DFT results

(2×1)-reconstructed Si(100) surface with one H per dimer atom, to which 1.7 HF per nm² are then added, recoil ejection of H from the surface, H knocked outward at 0° to the surface normal, no atom higher, 1 H-Si bond to the substrate, 1.18 nm² supercell at 0 K | r2SCAN molecular dynamics (remark: not checked against measurements) | estimated final outward KE of ejected H following a recoil of 3.699 eV: 0.09 eV | estimated final outward KE of ejected H following a recoil of 5.208 eV: 1.65 eV